ClSbTe, neutral Te on the Cl site (TeCl) in a sheet, cell size N$_{atoms}$ = 36 by DFT-r2SCAN → net spin magnetisation per cell 1 Bohr magnetons, largest local magnetic moment (spin contribution) 0.220 Bohr magnetons
Cd$_6$S$_4$SeTe (space group C2) by DFT-r2SCAN → enthalpy of formation -0.6 eV/atom
Sn2ZnO3 (space group Pmn21) by MACE-MPA-0+D3(BJ) (machine-learned potential) → B$_0$ 23 GPa
Cu$_2$HfSc$_3$ (space group P4/mmm), (110) slab, 9.0 Å thick film by vdW-DF → N(E) within ~0.2 eV of E$_F$ 1.123 states/eV per atom
CSb$_2$Sc$_4$ (space group I4/mmm), neutral vacancy on the Sc sublattice (VSc) (10-fold site), cell size N$_{atoms}$ = 35 by r²SCAN+D3(BJ)-ATM → N(E) within ~0.4 eV of E$_F$ 0.642 states/eV per atom
3R-copper(I) gallium oxide, Na substitutional on Ga (NaGa), 25% Na doping by DFT-r2SCAN → net spin magnetisation per cell 2 Bohr magnetons, largest local magnetic moment (spin contribution) 0.339 Bohr magnetons
vanadium(IV) selenide (VSe$_2$) (space group Cmce), 2D form, 1-layer slab by PBEsol+DMFT → theoretical E$_{gap}$ 0.0 eV
half-Heusler lithium magnesium nitride, (110) slab, 7.0 Å thick film by DFT-r2SCAN → γ$_{surf}$ 1.5 J m-2
Mo$_3$Nb$_2$ (space group R-3m), neutral interstitial B (B$_{\mathrm{i}}$), supercell size: 35 atoms, chemical potential limit: Nb-rich by SevenNet-0 (machine-learned potential) → E$_f$ 0.2 eV
AsN$_2$S$_2$Y$_6$ (space group C2/m) by SevenNet-0 (machine-learned potential) → volume per atom 21 Å^3/atom
Cd$_5$Se$_8$Sn$_3$ (space group R-3m), neutral Sn on the Cd site (SnCd) (site 2 of 3), cell size N$_{atoms}$ = 32 by DFT-r2SCAN → average outward breathing displacement of the defect's nearest neighbours 0.074 Å, maximum host-atom displacement 0.079 Å
Mn2AlO6, (10-10) film, about 8 Å thick (on the ordered crystal's own axes), with Cr for the outermost Mn by DFT-r2SCAN (remark: doubtful) → largest local magnetic moment (spin contribution) 2.418 Bohr magnetons
MgO$_3$Zn$_2$ (space group Amm2), neutral Mg on the Zn site (MgZn) (site 4 of 4), 24-atom cell, chemical potentials of the pure elements by MACE-MPA-0 (machine-learned potential) (remark: doubtful: it includes the strain energy of another functional's geometry) → E$_f$ -2.6 eV
Ba$_2$MgSi$_4$Zn$_3$ (space group P-4m2), Ga substitutional on Zn (GaZn) (4-fold site), 1 in every 12 substituted by DFT-r2SCAN → ΔE$_{sub}$ -0.2 eV
AsSbTe$_3$ (space group Pnma) by rVV10 → electron effective mass 0.10 m0
BeSeTe$_2$Zn$_2$ (space group P3m1) by DFT (LDA) → reciprocal of the direction-averaged inverse hole effective mass 0.221 m0